First-principles data

formula & space group & functional & calculated E$_{g}$^dir [eV] \\
\hline
NbI2Br2 & Immm & HSE06 & 1.74 \\